Simulation summary

With r²SCAN, we obtain for the (100) surface of LaMgAl (Pnma) a vacuum work function of 2.20 eV.
Calculations on the (111) Ag3 Al1 surface (No. 221) with r²SCAN yield a vacuum work function of 4.63 eV.
With r²SCAN, we obtain for the (20-21) surface of Ti (P6/mmm) a vacuum work function of 3.26 eV. In the lab, Ti (P63/mmc) shows a work function of 4.33 eV (clean surface in vacuum).
With r²SCAN, we obtain for the (101̄0) Nb1 P1 Zr1 surface (No. 186) a vacuum work function of 4.38 eV.
With r²SCAN, we obtain for the (110) Re3 V1 surface (No. 223) a vacuum work function of 3.99 eV.
Calculations on the (211) surface of ScTiRh2 (Fm-3m) with r²SCAN yield a vacuum work function of 3.62 eV.
Calculations on a (101̄1)-oriented surface of sudburyite (PdSb) with r²SCAN yield a vacuum work function of 4.62 eV.
With r²SCAN, we obtain for the (111) Al1 V3 surface (No. 221) a vacuum work function of 4.59 eV.
With r²SCAN, we obtain for the (110) surface of B2 ScAl (Pm-3m) a vacuum work function of 3.74 eV.
Calculations on the (210) Mn3 N1 Sb1 surface (No. 115) with r²SCAN yield a vacuum work function of 4.12 eV.
Calculations on the (112) B2 C1 Pt2 Y1 surface (No. 139) with r²SCAN yield a vacuum work function of 4.34 eV.
With r²SCAN, we obtain for the (111) B2 Ru2 Th1 surface (No. 70) a vacuum work function of 3.13 eV.
With r²SCAN, we obtain for the (111) Cu3Au-type TiIr₃ surface a vacuum work function of 5.01 eV.
With r²SCAN, we obtain for the (111) surface of NbOsIr2 (P4/mmm) a vacuum work function of 5.05 eV.
Calculations on the (110) surface of NbReOs2 (Cmcm) with r²SCAN yield a vacuum work function of 4.21 eV.
With r²SCAN, we obtain for the (010) surface of WNiB (Cmcm) (no spin) a vacuum work function of 4.98 eV.
Calculations on the (112) B2 C1 Ir2 La1 surface (No. 139) with r²SCAN yield a vacuum work function of 4.05 eV.
With r²SCAN, we obtain for the (010) surface of WNiOs (Ama2) (no spin) a vacuum work function of 5.02 eV.
With r²SCAN, we obtain for the (110) Pd2 Sc1 Y1 surface (No. 225) a vacuum work function of 3.28 eV.
Calculations on the (110) tetragonal NiZn surface (treated as non-magnetic) with r²SCAN yield a vacuum work function of 4.55 eV.
Calculations on the (110) Cu1 Os1 Sc2 surface (No. 225) with r²SCAN yield a vacuum work function of 3.78 eV.
With r²SCAN, we obtain for the (041) Be1 Mo1 surface (No. 63) a vacuum work function of 4.51 eV.
With r²SCAN, we obtain for the (103) Au2 Ga2 Y1 surface (No. 139) a vacuum work function of 4.10 eV.
Calculations on the (111) Os1 Sc1 surface (No. 221) with r²SCAN yield a vacuum work function of 3.89 eV.
Calculations on the (112) surface of YPd2Ge2 (I4/mmm) with r²SCAN yield a vacuum work function of 4.40 eV.
With r²SCAN, we obtain for the (111) Ac1 Ir2 surface (No. 227) a vacuum work function of 2.75 eV.
Calculations on the (211) β-Ni₃Sb surface (treated as non-magnetic) with r2SCAN+rVV10 yield a vacuum work function of 4.79 eV.
With r²SCAN, we obtain for the (110) surface of V2Al (I4/mmm) a vacuum work function of 4.53 eV.
Calculations on the (111) Cd1 Cu2 Zr1 surface (No. 225) with r²SCAN yield a vacuum work function of 4.38 eV.
With r²SCAN, we obtain for the (201) surface of orthorhombic TiNiSi (Pnma) (no spin) a vacuum work function of 4.18 eV.
Calculations on the (0001) MgZn2-type ZrTc₂ surface with r²SCAN yield a vacuum work function of 3.02 eV.
With r²SCAN, we obtain for the (001) C2 Nb1 Zr1 surface (No. 141) a vacuum work function of 3.47 eV.